- Pb₂ZnSe₂Te [I-4m2, No. 119]: AM05 formation enthalpy -0.29 eV/atom
- LaGd₅IrSe₂ [Amm2, No. 38]: BEEF-vdW magnetic moment per atom 4.08 μB per atom
- Mn2S3 [R-3c]: PBEsol+DMFT largest lasting magnetic moment of any d shell in the paramagnetic regime 3.153 Bohr magnetons, largest instantaneous d-shell magnetic moment 3.447 Bohr magnetons
- CrAl [Pm-3m, No. 221]: PBEsol density of states N(E) averaged over approximately E_F ± 0.4 eV 1.203 states/eV per atom, G_VRH 56.11 GPa, polycrystalline Young's modulus (Hill) 146.1 GPa, maximum local spin moment 2.737 Bohr magnetons, VRH Poisson's ratio 0.301